## ScPt2Sn2 [P2_1/m]
DFT (r2SCAN) results
volume: 20.6 Å³/atom